Compound	Method	Remark	Energy change on exchange with a surface atom [eV]
adsorbed Ni monomer on compressively strained Al(111) (1.5%, biaxial)	r²SCAN+rVV10	-	-1.144
lone W adatom on the Pt-alloyed Cu(100) surface, with Pt in 25% of top-layer sites	r²SCAN+rVV10	a lower site may have been missed; the adatom is metastable, as it's lower once it enters or rearranges the surface; functionals disagree on its spin; the added element's arrangement is assumed	-1.533
single V adatom on the Ir(100) surface	r²SCAN+rVV10	-	0.288
a single Ni adatom on Mo(100)	PBEsol	-	0.034
a single Rh adatom on Ag(100)	r²SCAN+rVV10	-	-0.841
a single Mo adatom on Pt(111) under 3% of biaxial tension	PBEsol	-	-1.208